Calculated properties

* SnSi6C (space group P-42m): GFN1-xTB (tight binding) elastic constant C11 145.0 GPa, elastic constant C12 83.38 GPa, elastic constant C13 80.86 GPa, elastic constant C33 135.5 GPa, elastic constant C44 49.55 GPa
* gallium orthoarsenate (space group I4$_{1}$/amd, tetragonal): SevenNet-0 (machine-learned potential) (remark: doubtful: the cell is unstable against strain in DFT) elastic constant C11 197.2 GPa, elastic constant C12 105.2 GPa, elastic constant C13 121.6 GPa, elastic constant C33 350.3 GPa, elastic constant C44 -37.60 GPa
* CoCu (space group Pm$\bar{3}$m, cubic): EAM (force field) elastic constant C11 116.6 GPa, elastic constant C12 131.8 GPa, elastic constant C44 102.7 GPa
* ordered Mg$_{0.5}$Hg$_{0.5}$S (space group R$\bar{3}$m, rhombohedral): PET-OMAD-S (machine-learned potential) elastic constant C11 53.60 GPa, elastic constant C12 27.10 GPa, elastic constant C13 32.41 GPa, elastic constant C33 193.2 GPa, elastic constant C44 0.92 GPa
* Ti$_{8}$Mo$_{2}$CuNi (space group I4/mmm, tetragonal): PET-OMat-S (machine-learned potential) elastic constant C11 157.5 GPa, elastic constant C12 109.7 GPa, elastic constant C13 98.87 GPa, elastic constant C33 154.3 GPa, elastic constant C44 -101.5 GPa
* ZrNbIn (space group I4mm, tetragonal): PBEsol (remark: doubtful: the cell is unstable against strain in DFT) elastic constant C11 113.2 GPa, elastic constant C12 182.4 GPa, elastic constant C13 101.5 GPa, elastic constant C33 137.2 GPa, elastic constant C44 55.83 GPa
* MgNbSb (space group P4/nmm, tetragonal): HSE06 (remark: doubtful: the cell is unstable against strain in DFT) elastic constant C11 103.6 GPa, elastic constant C12 122.7 GPa, elastic constant C13 46.74 GPa, elastic constant C33 186.7 GPa, elastic constant C44 39.20 GPa
* In$_{2}$CoSn (space group P6$_{3}$/mmc, hexagonal): r2SCAN (remark: doubtful: the cell is unstable against strain in DFT) elastic constant C11 24.91 GPa, elastic constant C12 157.8 GPa, elastic constant C13 55.22 GPa, elastic constant C33 74.14 GPa, elastic constant C44 3.85 GPa
* SnHg$_{2}$MgTe$_{4}$ (space group I$\bar{4}$, tetragonal): PBEsol (remark: doubtful: the cell is unstable against strain in DFT) elastic constant C11 41.35 GPa, elastic constant C12 32.64 GPa, elastic constant C13 32.71 GPa, elastic constant C33 41.42 GPa, elastic constant C44 -12.64 GPa
* MnGe4S2Se3 (space group R3m): PET-OMat-S (machine-learned potential) (remark: not the ground state) elastic constant C11 59.62 GPa, elastic constant C12 45.11 GPa, elastic constant C13 19.83 GPa, elastic constant C33 33.58 GPa, elastic constant C44 -19.57 GPa
* Si$_{3}$H$_{12}$GaN (space group R3m, rhombohedral): rVV10 elastic constant C11 15.09 GPa, elastic constant C12 8.15 GPa, elastic constant C13 5.47 GPa, elastic constant C33 21.68 GPa, elastic constant C44 4.41 GPa
* RbCa$_{4}$P$_{2}$As (space group P4/mmm, tetragonal): PET-OMat-S (machine-learned potential) (remark: doubtful: the cell is unstable against strain in DFT) elastic constant C11 57.67 GPa, elastic constant C12 9.16 GPa, elastic constant C13 3.34 GPa, elastic constant C33 24.22 GPa, elastic constant C44 -5.10 GPa